[DFT (PBEsol)] Na6S5O (space group P31m), +1.2% biaxial strain in the (0001) plane: strain along the (0001) plane normal = -0.286 %
[PBE+D3(BJ)] 1T-HfS2 (space group P-3m1), -2% biaxial strain in the (0001) plane: strain along the (0001) plane normal = 0.697 %
[DFT (PBE)] WTeO₆ (space group R3̄, no. 148), biaxial ε_∥ = +3%, (0001) plane: strain along the (0001) plane normal = -1.308 %
[DFT (PBEsol)] Cu₃NiPt (space group R3m, no. 160), biaxial ε_∥ = +1%, (0001) plane: strain along the (0001) plane normal = -0.735 %
[DFT (PBEsol)] Al₆GaN₇ (space group R3m, no. 160), biaxial ε_∥ = -0.5%, (0001) plane: strain along the (0001) plane normal = 0.192 %
[r2SCAN meta-GGA] ordered Hg₀.₅Zn₀.₅Se (space group P3m1, no. 156), biaxial ε_∥ = +0.5%, (0001) plane: strain along the (0001) plane normal = -0.373 %
[DFT (PBE)] Ti3Bi (space group P63/mmc), +2% biaxial strain in the (0001) plane: strain along the (0001) plane normal = -1.682 %
[DFT (PBE)] YGdO₂ (space group R3m, no. 160), biaxial ε_∥ = -2%, (0001) plane: strain along the (0001) plane normal = 1.553 %